Calculated properties

tetragonal Cu2NiAlTe4 (space group I-42m, no. 121) / LDA (remark: doubtful: it includes the strain energy of another functional's geometry) / energy of formation: -0.13 eV/atom